* TaSTe, isolated sheet, in-plane strain: +4%, biaxial: GGA-PBE N(E) within ~0.2 eV of EF 0.847 states/eV per atom, strain energy 30.29 meV per atom, average in-plane stress (tensile positive) 3.143 N/m
* tetragonal La2CoVS6 in P4/mmm: GGA-PBE N(E) within ~0.2 eV of EF 0.661 states/eV per atom, spin polarization near the Fermi level 81.81 %, max. atomic spin moment ms 1.167 μB
* tetragonal TiVO4 in I-4m2: r²SCAN N(E) within ~0.2 eV of EF 0.549 states/eV per atom, spin polarization near the Fermi level 99.99 %, max. atomic spin moment ms 0.860 μB
* tetragonal TiWRuNi in P4mm: GGA-PBE N(E) within ~0.2 eV of EF 0.940 states/eV per atom, mean Fermi speed 2.733 10⁵ m/s, Drude ħω_p (rms average over x, y and z) 4.272 eV, Drude plasma frequency for light polarized in the basal plane 4.569 eV, bare c-axis plasma frequency ωp,c 3.607 eV, ρ × λ (directional average) 9.608 10⁻¹⁶ Ω m²
* Co2PdSi6 in P-3m1: GGA-PBE N(E) within ~0.2 eV of EF 0.256 states/eV per atom
* hexagonal ZrS in P63/mmc: LAK N(E) within ~0.2 eV of EF 0.394 states/eV per atom, mean Fermi speed 3.838 10⁵ m/s
* tetragonal LaMoN3 in P4mm: optB86b-vdW N(E) within ~0.2 eV of EF 0.098 states/eV per atom
* orthorhombic CoPdBiAs in Pmm2: r²SCAN N(E) within ~0.2 eV of EF 0.687 states/eV per atom
* B2 PdLi: GGA-PBEsol N(E) within ~0.2 eV of EF 0.356 states/eV per atom, mean Fermi speed 7.344 10⁵ m/s, G_VRH 30.29 GPa, polycrystalline Young's modulus (Hill) 81.16 GPa, elastic stiffness constant C11 103.2 GPa, elastic stiffness constant C12 74.90 GPa
* hexagonal DyFeNi4 in P-6m2: GGA-PBE N(E) within ~0.2 eV of EF 1.613 states/eV per atom, spin polarization near the Fermi level -71.18 %, max. atomic spin moment ms 4.722 μB
* monoclinic TiHfSe2Te2 in Pm: WC (remark: doubtful) N(E) within ~0.2 eV of EF 0.319 states/eV per atom
* Au2Cu in P-3m1, +1.5% biaxial strain in the (0001) plane: AM05 N(E) within ~0.2 eV of EF 0.284 states/eV per atom, mean Fermi speed 11.26 10⁵ m/s, strain energy 4.672 meV per atom, avg. in-plane stress (+ = tension) 3.033 GPa
* monoclinic MoCrSi2 in P21, -0.8% (001) biaxial strain: GGA-PBE N(E) within ~0.2 eV of EF 0.686 states/eV per atom, spin polarization near the Fermi level 15.14 %
* trigonal PbSiGe2 in P3m1: RPBE (remark: doubtful: the k-mesh, or the interpolation on it, may be too coarse) N(E) within ~0.2 eV of EF 0.128 states/eV per atom
* monoclinic WTi3Si4 in Pm, at 7.5 GPa: rVV10 N(E) within ~0.2 eV of EF 0.552 states/eV per atom
* cubic La3AlB in Pm-3m: GGA-PBEsol N(E) within ~0.2 eV of EF 1.018 states/eV per atom
* monoclinic CuCr2S4 in P2/m: DFT-LDA N(E) within ~0.2 eV of EF 0.582 states/eV per atom, spin polarization near the Fermi level 87.47 %, max. atomic spin moment ms 2.412 μB
* MoW2N3 in I4/mmm: DFT-LDA N(E) within ~0.2 eV of EF 0.306 states/eV per atom
* trigonal TaSi4C5 in P3m1, -1.5% (0001) biaxial strain: GFN1-xTB (tight binding) N(E) within ~0.2 eV of EF 0.362 states/eV per atom, strain energy 7.101 meV per atom, avg. in-plane stress (+ = tension) -6.394 GPa
* hexagonal TaPbS2 in P63/mmc: revTPSS N(E) within ~0.2 eV of EF 0.316 states/eV per atom
* orthorhombic Ca2Ru2N3F3 in Fmm2, at the lattice parameters of Sr2Ru2N3F3: SCAN N(E) within ~0.2 eV of EF 0.169 states/eV per atom
* hexagonal CuIn2SnO6 in P-6m2, at 10 GPa: r2SCAN+rVV10 (remark: doubtful: the average over energy may be far from the value at the Fermi level itself, and can even change the other way) N(E) within ~0.2 eV of EF 0.108 states/eV per atom, spin polarization near the Fermi level -40.13 %
* hexagonal LaIr3Ge2 in P6/mmm, [1-100] axis strained uniaxially by +1.5%: r²SCAN N(E) within ~0.2 eV of EF 0.293 states/eV per atom, strain energy 3.295 meV per atom, uniaxial stress (+ tensile, − compressive) 3.930 GPa
* A15 V3Ga in Pm-3n: GGA-PBE N(E) within ~0.2 eV of EF 1.800 states/eV per atom, spin polarization near the Fermi level -4.62 %, max. atomic spin moment ms 0.178 μB
* hexagonal CuO in P63mc: TPSS N(E) within ~0.2 eV of EF 1.151 states/eV per atom, mean Fermi speed 2.215 10⁵ m/s
* tetragonal Nb3Ti2N5 in I4/mmm, at the lattice parameters of Hf3Ti2N5: GGA-PBE N(E) within ~0.2 eV of EF 0.471 states/eV per atom
* orthorhombic AuCuSn8 in C222, [100] axis strained uniaxially by +2%: r²SCAN (remark: doubtful) N(E) within ~0.2 eV of EF 0.432 states/eV per atom
* tetragonal WMoAgAl5 in P4/mmm, +3.6% (100) biaxial strain, out-of-plane dimension fixed: GGA-PBEsol N(E) within ~0.2 eV of EF 0.222 states/eV per atom
* orthorhombic SrCaMn2O5 in Pmmm: GGA-PBE N(E) within ~0.2 eV of EF 0.124 states/eV per atom, spin polarization near the Fermi level 32.72 %, max. atomic spin moment ms 3.111 μB
* tetragonal V3B2 in P4/mbm, [001], [100] shear strain component = +3%: r²SCAN N(E) within ~0.2 eV of EF 0.330 states/eV per atom, strain energy 6.200 meV per atom, shear stress 6.765 GPa
* orthorhombic SnSi2CGe2 in Imm2: GGA-PBEsol N(E) within ~0.2 eV of EF 0.022 states/eV per atom
* Ti2Sn2S7Se, isolated sheet: DFT-LDA N(E) within ~0.2 eV of EF 0.165 states/eV per atom